| compound | case | theory | lowest Wiberg index between yttrium and a hydroxo ligand | highest Wiberg bond index (WBI) between Y and a hydroxide ligand | WBI_min(Y–OH2) | WBI_max(Y–OH₂) |
|---|---|---|---|---|---|---|
| aqueous [Y(OH)3(H2O)4] | capped octahedral, singlet | ωB97M-V/SMD//B3LYP-D4 with no outer waters | 0.52 | 0.64 | 0.20 | 0.27 |